compound; symmetry; system; theory; remark; result
otherwise Cl-covered Si(001)-2×1; -; reaction Cl* + H* → HCl(g) (recombinative desorption) at the two atoms of one dimer (Si-Cl and Ge-H), 2.36 nm² cell; rev-vdW-DF2//r²SCAN+rVV10; not checked against measurements; "reaction energy (to the separated products) 2.31 eV; reaction energy (to the adsorbed products, before desorption) 1.69 eV; desorption energy of the gaseous product 0.62 eV"
gas-phase dissociative ionization e⁻ + InH(NEtMe) → InH⁺ + NEtMe + 2 e⁻; -; -; ωB97M-V//ωB97X-D3(BJ); not checked against measurements; thermochemical threshold energy at 0 K 9.07 eV
amorphous Si3N4 with NH2 and NH surface densities of 4.3 and 4.3 nm⁻², respectively; -; "O atom (in CO2; bonded to C, and to Si of the surface) of reacted CO2 (turned into CH2NO2 (with NH2 from the slab, on Si)), 0.86 nm⁻² coverage"; r²SCAN ΔSCF on r²SCAN+rVV10 geometries; "not checked against measurements; one small patch, and a learned potential made the glass; the surface is metastable, as it has a lower form; other products may be lower"; "core-level O 1s binding-energy shift (relative to O bonded to C in gaseous CO2) -4.40 eV; initial-state part of the O 1s shift (relative to O bonded to C in gaseous CO2) -2.04 eV; final-state (screening) part of the O 1s shift (relative to O bonded to C in gaseous CO2) -2.36 eV"
an O vacancy in amorphous In-Ga-Zn oxide (In:Ga:Zn = 2:1:2); -; 161-atom sample no. 2; HSE06 (relaxed in HSE06) + transition-state theory with r²SCAN prefactors; "a learned potential made the glass; not checked against measurements"; "log10 of the defect's diffusivity in cm²/s (charge +2, at 100 °C) -19.6; log10 of the defect's diffusivity in cm²/s (charge +2, at 200 °C) -15.7; log10 of the defect's diffusivity in cm²/s (charge +2, at 300 °C) -13.2; log10 of the defect's diffusivity in cm²/s (charge +2, at 400 °C) -11.4"
polar orthorhombic (Pca21) HfO2 with Gd on 6.25% of the cation sites, Si on 3.12% of the cation sites and compensating vacancies on 1.56% of the O sites; -; stress-free, one quasi-random Hf29Gd2SiO63 cell; LDA; not checked against measurements; "lattice constant a 5.189 Å; lattice constant b 4.999 Å; lattice constant c 5.026 Å"
pair of neutral W and Bi atoms in vacuum; -; lowest unrestricted SCF solution located; scalar-relativistic r²SCAN; -; "expectation value of S² (1.6 Å apart) 3.79; expectation value of S² (1.8 Å apart) 3.79; expectation value of S² (2 Å apart) 3.85; expectation value of S² (2.2 Å apart) 4.02; expectation value of S² (2.4 Å apart) 4.41"
MoHCp(CO)3 adsorbed on Mo(110); -; -; RPBE//rev-vdW-DF2; "the same calculation in rev-vdW-DF2 missed its lab check on binding energies; some starts fell apart, so it may be short-lived"; "harmonic free energy of adsorption at 10 Pa (200 °C) -1.33 eV; harmonic free energy of adsorption at 10 Pa (300 °C) -0.99 eV; harmonic free energy of adsorption at 10 Pa (400 °C) -0.65 eV"
gas-phase dissociative electron attachment e⁻ + HfF(NMe2) → Hf(NMe2) + F⁻; -; -; CCSD(T)//ωB97X-D3(BJ); not checked against measurements; thermochemical threshold energy at 0 K 3.57 eV
threefold-coordinated Si with back bonds to one Ge, one O and one Si near the interface of HfO2/SiO2 on Si-strained Si0.5Ge0.5(001); -; 0.7 Å into the Si0.5Ge0.5 from interface 1, the upper (001) face of Si0.5Ge0.5 against SiO2, total charge 0, reaction: Si• + H2O → Si-OH + H; HISS; "one path at one site in one model; the released atom ends up bonded, not free; the products have a lower arrangement; not checked against measurements"; reverse barrier 0.83 eV
CH3NH(a) → CH3(a) + NH(a) on the iridium (111) surface; -; -; rev-vdW-DF2; this method missed its lab check; activation barrier from the adsorbed reactant 1.70 eV
amorphous Al2O3 with 7.2 OH per nm²; -; "reaction O-H* + MoOCl4 → O-MoOCl3* + HCl at a full inhibitor layer of ethanol (bound by EtOH + OH* → C2H5O* + H2O; 5.4 per nm²), 1.11 nm² cell"; optB88-vdW//r²SCAN+rVV10; "not checked against measurements; an unconfirmed saddle; one patch of a glass that a learned potential made; the slab has a lower form"; "transition-state energy (relative to the separated reactants) -0.10 eV; activation barrier (from the adsorbed state) 0.62 eV; shift of the transition-state energy by the inhibitor (inhibited less uninhibited surface, each at its best site) 1.10 eV"
Cu4 In1 Mg1; F-43m; -; LAK; not checked against measurements; product ρλ of resistivity and mean free path (constant mean free path) 8.54 ×10⁻¹⁶ Ω m²
InP (F-43m) with Be on 3.12% of the In sites (6.1×10²⁰ cm⁻³); -; periodic array of neutral dopants, at the undoped r2SCAN+rVV10 lattice, no spin-orbit coupling; LAK on r²SCAN geometries; not checked against measurements; "band velocity relative to the undoped band's (corrected for the array's band folding, at the Fermi surface) 0.97; spectral weight kept by the unfolded band (at the Fermi surface) 97 %; share of the band on Be (at the Fermi surface) 0.4 %; share of the band on the replaced atom before doping (at the Fermi surface) 0.8 %"
aqueous HF + H3O⁺ etch step on SiN_x (cage cluster Si4(NH)6, Si-N bond broken at corner SiH-NH, other corners H-passivated); -; with 3 extra water molecules treated explicitly, 1 mol L⁻¹ preassembled etchant, via an associative pathway; ωB97M-V/C-PCM//B3LYP-D4; "this method missed its lab check; in ωB97M-V/SMD it lies below a neighboring minimum, so is no barrier from that side"; "Gibbs energy of the first transition state relative to the separated reactants (Si-F forms and 3 H transfers, 25 °C) -27.7 kJ/mol; Gibbs energy of the second transition state relative to the separated reactants (Si-N breaks, 25 °C) -99.7 kJ/mol"
HfZrO4; Pc; Al on Hf's site next to C on O's site, polar orthorhombic phase, Hf and Zr in alternate (001) planes, charge +3, on the O site with 2 Hf at 2.04 to 2.13 Å and 1 Zr at 2.17 Å, atom: O with 1 C at 1.29 Å, 1 Hf at 2.16 Å and 1 Zr at 2.51 Å, 1.3 Å from the defect; r²SCAN ΔSCF; such values missed their lab check; "core-level O 1s binding-energy shift (relative to the same site in the perfect crystal) 3.22 eV; core-level O 1s binding-energy shift (relative to the mean over O's sites in the perfect crystal) 3.00 eV; initial-state part of the O 1s shift (relative to the same site in the perfect crystal) 2.76 eV; final-state (screening) part of the O 1s shift (relative to the same site in the perfect crystal) 0.46 eV"
RhCl⁺ formation from gas-phase RhHCl (e⁻ + RhHCl → RhCl⁺ + H + 2e⁻); -; -; r²SCAN-D4//ωB97X-D3(BJ); not checked against measurements; thermochemical threshold energy at 0 K 11.45 eV
ZnO in the P63mc structure containing 8.8×10²⁰ niobium impurities per cubic centimeter on 2.08% of the zinc lattice positions; -; periodic array of neutral dopants, at the undoped r2SCAN lattice, site symmetry m, no spin-orbit coupling; LAK on r²SCAN geometries; "not checked against measurements; another form is close in energy, and other methods may prefer it"; "mean energy of the lowest majority-spin Nb d level in the conduction band (above the valence band edge) 2.07 eV; bottom of the lowest majority-spin Nb d level in the conduction band (above the valence band edge) 2.02 eV; top of the lowest majority-spin Nb d level in the conduction band (above the valence band edge) 2.10 eV; filling of the lowest majority-spin Nb d level in the conduction band 100 %; share on Nb of the lowest majority-spin Nb d level in the conduction band 70 %"
on-surface decomposition Al(N(CH3)3)* → Al* + N(CH3)3* over Al/Rh-terminated RhAl(110); -; -; rev-vdW-DF2; this method puts whole depositions too far uphill; reaction energy (each species adsorbed separately) 0.44 eV
a-InGaZnO4; -; "H atom (neighbours Ga at 1.63 Å (which has 3 O), Zn at 1.83 Å (4 O); nearest O at 2.58 and 2.66 Å) at an O vacancy holding two H (charge +2; as one H on metal and a hydroxyl; the missing O was bonded to 1 In, 1 Ga and 1 Zn; nearest metals Zn at 1.9 Å, Ga at 2.0 Å, In at 2.5 Å, Ga at 2.7 Å and Ga at 3.1 Å)"; LAK on r²SCAN geometries; "such values missed their lab check, which had only other elements; a learned potential made the glass"; "quadrupole coupling C_Q of ²H 0.057 MHz; field-gradient asymmetry η 0.52"
In-Ga-O in the amorphous phase (In:Ga at. ratio 2:1); -; "In atom (neighbours O at 2.12, 2.13, 2.18, 2.22 and 2.28 Å; H at 1.95 Å; nearest metal Ga at 2.95 Å; 1.95 Å from the defect) at an O vacancy holding two H (charge 0; as two H on metals; the missing O was bonded to 4 In; nearest metals In at 2.1 Å, In at 2.2 Å, In at 2.6 Å, In at 2.6 Å and In at 3.5 Å)"; LAK on r²SCAN geometries; "such values missed their lab check, which had only other elements; a learned potential made the glass"; "quadrupole coupling C_Q of ¹¹⁵In 216 MHz; field-gradient asymmetry η 0.71"
Ga-doped m-ZrO2 (P21/c), 6.25 cat% Ga, with 1.56% compensating O vacancies; -; Zr30Ga2O63 SQS supercell, one configuration, matched to the polar phase's (001) plane at +2% biaxial strain, own lowest-energy orientation; r²SCAN+rVV10; -; "mean Bader charge of Ga 1.99 e; mean Bader charge of Zr 2.68 e; mean Bader charge of O -1.34 e"
Si2N2O; Cmc21; vacancy of N next to interstitial H, charge -2, C1 symmetry; HSE06 at r²SCAN's lattice; -; bond length H-Si (at the defect) 1.571 Å
In-Zn-O in the amorphous phase (In:Zn at. ratio 1:5); -; "O atom (bonded to 4 Zn; 3.49 Å from the defect) at an O vacancy (charge 0; the missing O was bonded to 4 Zn; nearest metals Zn at 1.5 Å, Zn at 1.8 Å, Zn at 2.0 Å, Zn at 2.4 Å and Zn at 3.2 Å)"; r2SCAN; "such values missed their lab check; a learned potential made the glass"; "quadrupole coupling C_Q of ¹⁷O 3.19 MHz; field-gradient asymmetry η 0.81"
a single Mn adatom on Al(111); -; -; r²SCAN+rVV10; this method missed its lab check on barriers; hopping diffusion barrier in the easiest direction 0.037 eV